We ran r2SCAN meta-GGA on Co at the Σ19 (331)[1-10] symmetric tilt grain boundary in fcc Cu (substituting for Cu on the boundary plane, one solute atom per 1.11 nm²) (remark: this method missed its lab check) and found that its energy change on moving the solute from a substitutional site in bulk Cu to the segregation site is 0.07 eV.